r2SCAN+rVV10 predicts that C12H14Cl2N6O4 (space group P-1) has a conduction-band density-of-states effective mass of 16 m₀, a Nc at 300 K of 1.7e+21 per cm³, an energy difference between the first and second conduction bands of 0.06 eV, an effective hole mass of 40 m₀, a mh* (DOS) of 16 m₀ and a VB effective density of states at 300 K of 1.6e+21 per cm³. r2SCAN meta-GGA gives Sr3InRhO6 (space group R-3c) a conduction-band density-of-states effective mass of 0.45 m₀, a Nc at 300 K of 7.6e+18 per cm³, an energy difference between the first and second conduction bands of 0.51 eV, an effective hole mass of 3.4 m₀, a mh* (DOS) of 7.3 m₀ and a VB effective density of states at 300 K of 5e+20 per cm³. r2SCAN meta-GGA predicts that LaMoN3 (space group P21/m) has a conduction-band density-of-states effective mass of 1.4 m₀, a Nc at 300 K of 4e+19 per cm³, an energy difference between the first and second conduction bands of 0.56 eV, an effective hole mass of 1.4 m₀, a mh* (DOS) of 4.2 m₀ and a VB effective density of states at 300 K of 2.1e+20 per cm³. r2SCAN+rVV10 predicts that PHF4 (space group P2_1/c) has a conduction-band density-of-states effective mass of 5.9 m₀, a Nc at 300 K of 3.6e+20 per cm³, an energy difference between the first and second conduction bands of 0.04 eV, an effective hole mass of 3.2 m₀, a mh* (DOS) of 5.7 m₀ and a VB effective density of states at 300 K of 3.4e+20 per cm³. r2SCAN+U predicts that Ba3Mn2O8 (space group R-3m) has a conduction-band density-of-states effective mass of 7.9 m₀, a Nc at 300 K of 5.6e+20 per cm³, a gap to the next-higher conduction band in the same spin channel of 0.26 eV, an effective hole mass of 8.1 m₀, a mh* (DOS) of 11 m₀ and a VB effective density of states at 300 K of 8.7e+20 per cm³. r2SCAN meta-GGA gives Sr6N3H2Cl (space group P-3m1) a conduction-band density-of-states effective mass of 1.9 m₀, a Nc at 300 K of 6.4e+19 per cm³, an energy difference between the first and second conduction bands of 0.03 eV, an effective hole mass of 17 m₀, a mh* (DOS) of 26 m₀ and a VB effective density of states at 300 K of 3.3e+21 per cm³. r2SCAN meta-GGA predicts that Cs2ZnRu(CN)6 (space group Fm-3m) has a conduction-band density-of-states effective mass of 11 m₀, a Nc at 300 K of 9e+20 per cm³, an energy difference between the first and second conduction bands of 0.00 eV, an effective hole mass of 2.4 m₀, a mh* (DOS) of 10 m₀ and a VB effective density of states at 300 K of 8.5e+20 per cm³. r2SCAN+rVV10 predicts that NaBa3US6 (space group R-3c) has a conduction-band density-of-states effective mass of 8.2 m₀, a Nc at 300 K of 5.8e+20 per cm³, a gap to the next-higher conduction band in the same spin channel of 0.00 eV, a mh* (DOS) of 25 m₀, a VB effective density of states at 300 K of 3.1e+21 per cm³ and a splitting between the top valence band and the next same-spin band of 0.47 eV. r2SCAN+U predicts that Li2Fe3SnO8 (space group Cc) has a conduction-band density-of-states effective mass of 4.0 m₀, a Nc at 300 K of 2e+20 per cm³, a gap to the next-higher conduction band in the same spin channel of 0.00 eV, an energy distance to the bottom of the conduction band of opposite spin of 1.47 eV, an effective hole mass of 2.6 m₀ and a mh* (DOS) of 3.6 m₀. r2SCAN meta-GGA predicts that TiSiO4 (space group F-43m) has a conduction-band density-of-states effective mass of 8.5 m₀, a Nc at 300 K of 6.2e+20 per cm³, an energy difference between the first and second conduction bands of 0.40 eV, an effective hole mass of 1.9 m₀, a mh* (DOS) of 11 m₀ and a VB effective density of states at 300 K of 9.6e+20 per cm³. r2SCAN+U predicts that K3Sc3MoO8 (space group C2/m) has a conduction-band density-of-states effective mass of 5.3 m₀, a Nc at 300 K of 3e+20 per cm³, a gap to the next-higher conduction band in the same spin channel of 0.88 eV, an effective hole mass of 41 m₀, a mh* (DOS) of 14 m₀ and a VB effective density of states at 300 K of 1.3e+21 per cm³. r2SCAN+rVV10 predicts that Ga2S3 (space group R-3m) has a conduction-band density-of-states effective mass of 0.60 m₀, a Nc at 300 K of 1.2e+19 per cm³, an energy difference between the first and second conduction bands of 2.86 eV, an effective hole mass of 0.86 m₀, a mh* (DOS) of 4.9 m₀ and a VB effective density of states at 300 K of 2.8e+20 per cm³. r2SCAN+rVV10 predicts that MnN4H8Cl2 (space group C2/m) has a conduction-band density-of-states effective mass of 3.6 m₀, a Nc at 300 K of 1.7e+20 per cm³, a gap to the next-higher conduction band in the same spin channel of 0.01 eV, an effective hole mass of 27 m₀, a mh* (DOS) of 17 m₀ and a VB effective density of states at 300 K of 1.8e+21 per cm³. r2SCAN meta-GGA predicts that CaCuP4O12 (space group C2/c) has a conduction-band density-of-states effective mass of 20 m₀, a Nc at 300 K of 2.3e+21 per cm³, a gap to the next-higher conduction band in the same spin channel of 3.81 eV, a mh* (DOS) of 19 m₀, a VB effective density of states at 300 K of 2.2e+21 per cm³ and a splitting between the top valence band and the next same-spin band of 0.62 eV. r2SCAN meta-GGA predicts that CsFeAlH6 (space group P312) has a conduction-band density-of-states effective mass of 2.4 m₀, a Nc at 300 K of 9.3e+19 per cm³, an energy difference between the first and second conduction bands of 1.18 eV, an effective hole mass of 10 m₀, a mh* (DOS) of 12 m₀ and a VB effective density of states at 300 K of 1.1e+21 per cm³. r2SCAN meta-GGA predicts that CaAg3F6 (space group Cmmm) has a conduction-band density-of-states effective mass of 19 m₀, a Nc at 300 K of 2e+21 per cm³, a gap to the next-higher conduction band in the same spin channel of 1.56 eV, an effective hole mass of 14 m₀, a mh* (DOS) of 12 m₀ and a VB effective density of states at 300 K of 1e+21 per cm³.